First-principles data

Compound  Symmetry  Theory  Remark  Result
CdMgSSe  P3m1  MACE-MPA-0 (machine-learned potential)  -  average volume per atom 26.7 A^3/atom
NaMgGaO3  C2/c  MACE-MPA-0 (machine-learned potential)  without LO-TO splitting  highest Γ-point phonon frequency 700 1/cm
SnCdZn<sub>3</sub>SiO<sub>8</sub>  R3m  vdW-DF2  doubtful  hole effective mass (harmonic mean over directions) 1.507 mₑ
CuS  Pmmn  PBE+D3(BJ)  -  calculated band gap 0.00 eV